Simulation summary

Compound; Symmetry; System; Functional; Remark; Result
vacant O site near the boundary between non-crystalline HfO₂ and non-crystalline Al₂O₃; -; 0.1 Å from interface 1 in a-Al₂O₃, coordinated by 1 Al and 2 Hf, E_F at the a-HfO₂ VBM, chemical potential referenced to O₂ molecules; r2SCAN; "one site in one model; the defect moves or rebonds away from this site; a lower structure may be missing; not checked against measurements"; E^f (q = +2) -1.23 eV
GeO₂ (amorphous); -; reaction Ge-O + HBr → Ge-Br + H-O of one molecule with one Ge-O bond, attack on the Ge of an GeO4 unit at one 1.75 Å bond chosen for a low saddle point, leaving O shared by 2 Ge with a bridging angle of 127°; PBE0-D3(BJ) on r2SCAN+rVV10 geometries; "not checked against measurements; a learned potential made the glass"; encounter complex energy relative to the infinitely separated molecule and glass -0.51 eV
fluorinated (-111) surface of monoclinic HfO₂ with 18.3 F atoms per nm²; -; "C atom (bonded to 3 H and Al; one of 2 alike) of intact adsorbed AlMe2Cl, adsorption density 0.76 nm⁻²"; PBEsol ΔSCF on r2SCAN+rVV10 geometries; "not checked against measurements; the surface is metastable, as it has a lower form; a bond of the surface opens"; shift in C 1s binding energy from that of C bonded to 3 H and Al in gas-phase dimethylaluminum chloride (DMAC) -1.08 eV
Si₀.₅Ge₀.₅(100)-(2×1) surface, each dimer atom capped by one Cl; -; "etch step (*Si)2SiCl2 + Cl(g) → (*Si)SiCl3 + *Si• (Cl• breaking the Si-Si back bond; once the site has reacted with 1 Cl2), r(Si–Cl) 2.04 and 2.06 Å, r(Si–Si) 2.33 and 2.34 Å in the initial state, 1.22 nm² cell"; rev-vdW-DF2//r2SCAN+rVV10; "not checked against measurements; includes the strain of a crowded layer; one random arrangement of the alloy; without the halogen atom's spin-orbit coupling"; reactant adsorption energy before reaction (negative means binding) -0.52 eV
initially bare TiN(100), after adding 8.4 Cl per nm²; -; one impact of a neutral 25 eV Ar atom, straight down the normal, aimed 1.36 Å off the Cl atom sitting 2.2 Å above the top and 1.01 Å off the N atom sitting 0.3 Å below the top, slab at 0 K, at the point of strongest force on the projectile; r2SCAN molecular dynamics; one trajectory, not a mean; "force on the incident particle 20.3 eV/Å; r_NN(projectile–Ti) 1.79 Å; signed depth of the projectile from the uppermost host atom (positive downward) -1.00 Å; projectile KE 3.89 eV"
hafnium carbide (HfC); Fm-3m; V_C–F complex, fluorine with 6 Hf in its first coordination shell; r2SCAN; rough, from a coarse k-mesh; defect relaxation volume 2.3 Å³
interstitial Mo in amorphous As₂Se₃; -; q = +1, cell-to-cell mean; DD-PBE0 on r2SCAN geometries; "the same calculation in r2SCAN missed its lab check; a learned potential made the glass; a saddle is unconfirmed; the guest binds to a flaw of the glass in some cells; a lower path may be missing"; activation barrier for moving 10 Å from the ground-state site 2.80 eV
InGaZnO4 (R3m) with Mn on 11.1% of the Ga sites (1.4×10²¹ cm⁻³); -; crystal with Ga and Zn in separate layers, periodic array of neutral dopants, at the undoped r2SCAN lattice, no spin-orbit coupling; HSE06 on r2SCAN geometries; not checked against measurements; electron–dopant scattering potential (rms matrix element × cell volume) for states 0.73 Å⁻¹ apart and 1.51 eV from the band edge 49 eV Å³
ZnSe; F-43m; in tension along [110], other stresses relaxed; r2SCAN; -; "relative change in volume ΔV/V_0 under 15% tensile strain 4.3 %; relative change in volume ΔV/V_0 under 17.5% tensile strain 4.5 %; relative change in volume ΔV/V_0 under 20% tensile strain 4.6 %; relative change in volume ΔV/V_0 under 22.5% tensile strain 4.5 %; relative change in volume ΔV/V_0 under 25% tensile strain 4.3 %; relative change in volume ΔV/V_0 under 27.5% tensile strain 4.0 %"
amorphous In-Ga-Zn oxide (In:Ga:Zn = 4:1:1); -; "O atom (bonded to 3 In and 1 Zn; 2.37 Å from the defect) at an O vacancy holding two H (charge 0; as two H on metals; the missing O was bonded to 3 In; nearest metals In at 2.1 Å, In at 2.2 Å, In at 2.2 Å, In at 3.0 Å and In at 3.4 Å)"; HSE06 on r2SCAN geometries; "such values missed their lab check; a learned potential made the glass; the sign means little, as η is near 1"; C_Q (e²qQ/h) of ¹⁷O 2.60 MHz
rutile tin dioxide; -; Zn_Sn, N↑ − N↓ equivalent to 1 μB at q = -1 and 0 μB at q = -2; HISS; this method missed its lab check; "(2−/−) level relative to the valence band maximum 1.93 eV; (2−/−) level's depth below the conduction band minimum 2.12 eV"
amorphous Si2N2O with 1.7 NH2, 3.4 OH and 3.4 NH per nm²; -; "etch step (*O)SiF3 + HF(g) + HF(g) → *OH + HF(g) + SiF4(g) (HF breaking the last Si-O back bond, with a second HF as the proton's relay; once the site has reacted with 2 HF; the site also has a dative bond to *NH2), at the Si that starts bonded to F at 1.64, F at 1.64, F at 1.67, N at 1.75 and O at 1.77 Å, whose 1.77 Å bond breaks, 1.18 nm² cell"; r2SCAN+rVV10; "not checked against measurements; a proton is already shared or passed in the adsorbed state; one patch of a glass that a learned potential made; one site of one small amorphous model; other bonds change too; the reference surface relaxed to a lower form; the surface is metastable, as it has a lower form"; E_coads (both molecules before reaction, negative when bound) -1.47 eV